Computed values

Within r²SCAN+rVV10, MeOH adsorbed on GaN(0001), with H on three in four of the top Ga atoms (coverage 0.95 per nm², intact) (remark: not checked against measurements; the slab has an unscreened polarization field) is found to have an adsorption energy (negative if bound) of -1.53 eV.
Within optB88-vdW//rev-vdW-DF2, CHCHC adsorbed on Si/Ti-terminated Ti5Si3(0001) (remark: the same calculation in rev-vdW-DF2 missed its lab check; the program warned about an electronic state) is found to have a reaction energy of formation from gaseous CH4 and gaseous H2 of 2.07 eV.
Within LDA on rescaled PBEsol geometries, the step along [01-1] (that of faces tilted towards (111)) on the (211) surface of W (Im-3m) (unreconstructed, one layer high, from the vicinal (533) surface with terraces 14.6 Å wide) (remark: the same calculation in r2SCAN+rVV10 missed its lab check; not converged with the slab's thickness or the k-mesh; depends on the convention for the terraces' area, here their perpendicular projection) is found to have a step energy per repeat unit along the edge of 408 meV and a step formation energy β per unit length of 91.8 meV/Å.
Within binary-encounter-Bethe (BEB) theory on Hartree-Fock orbitals with an ωB97M-V threshold, gaseous ScCl3(PMe3) (name: trichloro(trimethylphosphine)scandium) (remark: not checked against measurements) is found to have an electron-impact ionisation rate coefficient for Maxwellian electrons at kT = 2 eV of 4.1e-16 m³/s, an electron-impact ionisation rate coefficient for Maxwellian electrons at kT = 3 eV of 4e-15 m³/s, an electron-impact ionisation rate coefficient for Maxwellian electrons at kT = 5 eV of 2.9e-14 m³/s and an electron-impact ionisation rate coefficient for Maxwellian electrons at kT = 10 eV of 1.6e-13 m³/s.
an Os monomer on Ir(100) was studied in transition-state theory on PBEsol with r²SCAN+rVV10's prefactor (remark: the same calculation in r2SCAN+rVV10 missed its lab check on barriers; the prefactor is assumed, and may be tenfold off), where its site-exchange rate per path with a top-layer atom, 25 °C equals 8.2 s⁻¹, its site-exchange rate per path with a top-layer atom, 100 °C equals 1600 s⁻¹, its site-exchange rate per path with a top-layer atom, 250 °C equals 670000 s⁻¹ and its site-exchange rate per path with a top-layer atom, 400 °C equals 1.9e+07 s⁻¹.
A carbon interstitial in Ge4SeS3 (P-1) (chemically ordered alloy, growth conditions giving the lowest formation energy, Δμ(C) = 0 eV with respect to elemental C) was studied in r²SCAN+rVV10 with HSE06 band edges (remark: a lower state may be missing; not checked against measurements), where its formation energy E_f of the defect with charge +4 for a Fermi level at the top of the valence band equals 3.60 eV, its formation energy E_f of the defect with charge +3 for a Fermi level at the top of the valence band equals 3.08 eV, its formation energy E_f of the defect with charge +2 for a Fermi level at the top of the valence band equals 2.73 eV, its formation energy E_f of the defect with charge +1 for a Fermi level at the top of the valence band equals 2.97 eV, its formation energy E_f of the defect with charge 0 for a Fermi level at the top of the valence band equals 3.41 eV and its formation energy E_f of the defect with charge -1 for a Fermi level at the top of the valence band equals 3.88 eV.
A Zn atom (bonded to 4 O; to 5 O without the defect; 2.67 Å from the defect) at interstitial H (charge -1; as H on metal; nearest metals Zn at 1.7 Å, In at 2.0 Å, Zn at 2.7 Å, In at 2.8 Å and Zn at 2.9 Å) in amorphous In-Zn mixed oxide with a molar In-to-Zn ratio of 1:2 was studied in r²SCAN (remark: such values missed their lab check; a learned potential made the glass; usually not the lowest form at this charge; includes a lasting rearrangement of the glass; the sign means little, as η is near 1), where its ⁶⁷Zn NMR quadrupolar coupling parameter C_Q equals -18.2 MHz and its EFG asymmetry parameter η equals 0.97.
Within LC-ωPBE-D3(BJ)/SMD//B3LYP-D4, the aqueous-phase scission of the Si-O linkage by HF2⁻ in the Si(CH3)2(OH)-OSi(OH)3 cluster representing an organosilicate low-κ dielectric (associative attack at 1 molar etchant, with 3 more water molecules included explicitly) (remark: this method missed its lab check; no saddle was found, so a constrained structure stands in for it) is found to have a G_rel of transition state 2 (H transfer and Si–O bond rupture, 25 °C, zero at the isolated reactants) of 84.1 kJ mol⁻¹.
Within PBEsol, Pt diffusion along the Ir(111)/Ti-terminated TiN(111) coincidence interface (periodic interface cell with 16:13 surface cells, 13.9° between the lattices, TiN strain 0.8% × 0.8%) (remark: the same calculation in r2SCAN missed its lab check; an idealized interface; metastable, as the host can rebuild around the defect) is found to have a total activation energy for diffusion along [-101] of 3.88 eV, a total activation energy for diffusion along [1-21] of 3.88 eV, an activation energy difference relative to bulk diffusion, along the easiest direction of -0.66 eV and an activation energy in the easiest direction minus the bulk value, plus the segregation energy of -1.04 eV.
Within one-shot HSE06 on r²SCAN+rVV10 orbitals and geometries, a slab model of the orthorhombic Pca21 ZrO2 (010) surface (free-standing, 6 cation layers) (polar axis c, unpassivated 2×1 cell, 1 Ge replacing Zr in a 54 Å² cell, dopants in the surface layer of cations) (remark: not checked against measurements) is found to have a solution energy E_sol of Ge from rutile-type GeO2, with release of monoclinic ZrO2 of -0.318 eV per Ge.
A pair made of a silicon vacancy defect and a sulfur-for-carbon substitution in 4H-silicon carbide (4H polytype, charge +1, spin 3/2, on the hexagonal site of Si and the quasi-cubic site of C, about Cs symmetry, nucleus: Si with 4 C at 1.84 to 1.89 Å, 1.84 Å from the atom with the most spin, mean of 4 alike) was studied in HSE06 (remark: a state with opposed spins is lower; the ground state is unsure; the isotropic part lacks core polarization), where its A_iso(²⁹Si) equals 10.8 MHz and its anisotropic ²⁹Si hyperfine constant b (A∥ = a + 2b) equals 0.21 MHz.
the reaction Ni(EtCp)2* + O* → Ni(cyclo[C(CHCH3)CHCHCHCH])(EtCp)* + OH* on Ni(111) was studied in harmonic transition-state theory on rev-vdW-DF2 (remark: this method missed its lab check on barriers; an adsorbate's ring lies on the surface, and has nearly left its metal; the barrier may be too low, as DFT didn't follow the whole path), where its log10 of the reverse rate constant in s⁻¹ at 300 °C, per site at unit coverages equals -7.7.
a single In atom adsorbed on the H-passivated Ge(100)-2×1 surface with one H per dimer atom was studied in rev-vdW-DF2 (remark: the same calculation in r2SCAN+rVV10 missed its lab check on barriers), where its E_d (hopping, easiest direction) equals 0.211 eV and its E_a for hopping along the second-fastest diffusion direction equals 0.380 eV.
Within harmonic transition-state theory on r²SCAN+rVV10//rev-vdW-DF2, the reaction TaH3(cyclo[CCHCHCHCH])(Cp)* → TaH3(Cp)* + cyclo[CCHCHCHCH]* on N-terminated ε-TaN(10-11) (remark: the same calculation in rev-vdW-DF2 missed its lab check on barriers; an adsorbate's ring lies on the surface, and has nearly left its metal; the saddle has no imaginary mode on a rigid slab; the barrier may be too low, as DFT didn't follow the whole path) is found to have a log10 of the forward rate coefficient in s⁻¹ at 200 °C of -1.6, a log10 of the forward rate coefficient in s⁻¹ at 300 °C of 1.2 and a log10 of the forward rate coefficient in s⁻¹ at 400 °C of 3.1.
Within r²SCAN+rVV10, the etch step (*Si)2(*SiCl)Si• + Cl2(g) → (*Si)2(*SiCl)SiCl + Cl(g) (the dangling bond taking Cl from Cl2) on Si(100)-(2×1):Cl with one Cl per dimer atom (periodic slab with a lateral area of 1.18 nm²) (remark: this method missed its lab check on barriers; a higher saddle may lie on the way; semilocal DFT tends to lower or remove radicals' barriers; without the halogen atom's spin-orbit coupling) is found to have a relative TS energy (separated reactants = 0) of -0.14 eV.
Within r²SCAN+rVV10, In on Si's site in free-standing monolayer WSi2N4 (remark: depends on the cell's size; not checked against measurements) is found to have a formation energy when neutral (from solid In and diamond-structure Si) of 4.17 eV.